Simulation summary

wurtzite AlN with 16.7% Mg and 16.7% Ti on the cation sublattice ((0001) film, -1% biaxial strain, one Al₃₂Mg₈Ti₈N₄₈ SQS) was studied in LDA (remark: not checked against measurements), where its ε_11^S (static, ⊥ c) equals 9.63 and its static dielectric constant along c at fixed strain equals 11.87.